First-principles data

Cd2PH (space group P-6m2, hexagonal), at a pressure of 6 GPa
functional: DFT (LDA)
density of states N(E) averaged over approximately E_F ± 0.2 eV: 0.106 states/eV per atom

CoPtGeSi (space group P21, monoclinic), under uniaxial strain of +1.2% in the [100] direction
functional: DFT-PBE
maximum first-shell bond length around platinum: 2.953 Å
⟨ε_⊥⟩: -0.552 %